First-principles data

cubic Ge (No. 227), B substituting for Ge at the Lomer dislocation, Burgers vector 1/2⟨110⟩, line along ⟨110⟩, glide plane (001), core structure: 5/7 ring, one defect per 16.1 Å of line
functional: dielectric-dependent r2SCAN hybrid on r2SCAN geometries
remark: the same calculation in r2SCAN missed its lab check in Si; an electronic state is unsure; the crystal between the cell's cores is strongly sheared
segregation energy to the dislocation for charge state -1, sign chosen so that positive means attraction: 0.76 eV

Si–Si scission by OH⁻(aq) at Si(OH)-Si in the Si(100) cluster model (dimer backbond, H-terminated Si9 cage), microsolvated by 3 extra waters, 1 mol/L etchant, associative route
functional: ωB97M-V/C-PCM//B3LYP-D4
remark: this method missed its lab check; the change with temperature is unreliable
log₁₀(k_TST/s⁻¹) per bond (80 °C, [etchant] = 1 M): 4.8

the gas-phase dissociative ionization e⁻ + WH2Cl → WH2 + Cl⁺ + 2 e⁻
functional: CCSD(T)//ωB97X-D3(BJ)
remark: not checked against measurements
Eth (thermochemical, 0 K): 17.31 eV

S at the Σ5 (210)[001] symmetric tilt grain boundary in bcc Mo, one solute atom per 0.89 nm²
functional: RPBE
remark: only its sign in r2SCAN was checked against measurements
change in ideal work of separation per segregant atom, Rice-Wang thermodynamic model, segregant at its most favourable site on either fracture surface (negative if embrittling): -2.18 eV